Simulation summary

According to HSE06, Sn on Ge's site in Ge4Se3S (P-1) (an ordered alloy, on the 2i site with 1 S + 2 Se neighbours at a mean 2.53 Å) has a shortest Sn–S separation, defect charge 0 of 2.63 Å and a Sn dopant offset from the lattice site at q = 0 of 0.18 Å.